Calculated properties

According to rev-vdW-DF2, an ordered monolayer of the phosphonic acid C7H9O3P (R-PO(OH)2 → RPO3H* + ½ H2, R = benzyl) on clean rhodium (111) surface (remark: not checked against measurements; a small difference, which magnifies errors) has a reaction energy per added molecule (on going from 3.22 to 4.02 per nm², negative if favourable) of -1.6 eV and a reaction energy per added molecule (on going from 4.02 to 4.60 per nm², negative if favourable) of -0.8 eV.